{"formula": "(110) AlRu4Ta3 surface", "sg": "P4/mmm", "case": "10.8 Å film", "xc": "r2SCAN+SOC", "DOS within ~0.2 eV of EF [states/eV per atom]": 0.585}
{"formula": "(001) ZnHf2C surface", "sg": "Cmcm", "case": "4.5 Å film", "xc": "r²SCAN", "DOS within ~0.2 eV of EF [states/eV per atom]": 0.599}
{"formula": "(110) orthorhombic IrSi surface", "case": "8.4 Å film", "xc": "HSE", "DOS within ~0.2 eV of EF [states/eV per atom]": 0.325}
{"formula": "TiTa2HfSe8", "sg": "Cm", "case": "ultrathin sheet, 2 layers", "xc": "LDA", "DOS within ~0.2 eV of EF [states/eV per atom]": 0.484}
{"formula": "ErCo2Si2", "sg": "I4/mmm", "xc": "HISS", "DOS within ~0.2 eV of EF [states/eV per atom]": 0.203, "spin polarisation near the Fermi level [%]": -0.18, "highest spin magnetic moment among all atomic sites [μ_B]": 3.015}
{"formula": "(11-20) TiZrHf2N4 surface", "sg": "P3m1", "case": "7.7 Å film", "xc": "rev-vdW-DF2", "DOS within ~0.2 eV of EF [states/eV per atom]": 0.522}
{"formula": "Au4PtY5", "sg": "P4/mmm", "xc": "MS-PBEl", "DOS within ~0.2 eV of EF [states/eV per atom]": 0.556}
{"formula": "Hf2Zn2Ga", "sg": "Cmmm", "xc": "GGA-PBEsol", "DOS within ~0.2 eV of EF [states/eV per atom]": 0.455}
{"formula": "(110) Zn3AuIr2 surface", "sg": "P4/mmm", "case": "8.7 Å film", "xc": "r²SCAN", "DOS within ~0.2 eV of EF [states/eV per atom]": 0.433}
{"formula": "(100) Sn2Ti2Sc2O surface", "sg": "I4/mmm", "case": "4.1 Å film", "xc": "GGA-PBEsol", "DOS within ~0.2 eV of EF [states/eV per atom]": 1.194}
{"formula": "(110) YLa4Mg5 surface", "sg": "P4/mmm", "case": "11.0 Å film", "xc": "LDA", "remark": "doubtful", "DOS within ~0.2 eV of EF [states/eV per atom]": 1.243}
{"formula": "(001) Ti4TaC5 surface", "sg": "I4/m", "case": "4.3 Å film", "xc": "HSE", "DOS within ~0.2 eV of EF [states/eV per atom]": 0.265}